Computed values

Crystal & Case & Method & Remark & Zero-point energy of the transition state minus that of the reactant state, with hydrogen [eV] & Zero-point energy correction to the forward activation energy, with deuterium [eV] & ΔZPE‡_rev (H) [eV] & ZPVE correction to the reverse reaction barrier with D [eV] & Zero-point energy of the products minus that of the reactants, with hydrogen [eV] & Difference in zero-point energy between products and reactants, with deuterium [eV] \\
\hline
SiO2 on Si0.75Ge0.25(001) pseudomorphic to Si & Si dangling bond (backed by two Si and one Ge, a centre of the Pb family) near the interface, 0.9 Å into the Si0.75Ge0.25 from interface 1, total charge -1, reaction: Si-H → bare Si + H in a nearby bond & DFT (r2SCAN) & one path at one site in one model; the bonds that change differ from those named; the products have a lower arrangement; only H's modes are counted; the same calculation in HSE06 missed its lab check & -0.123 & -0.087 & -0.049 & -0.035 & -0.074 & -0.052 \\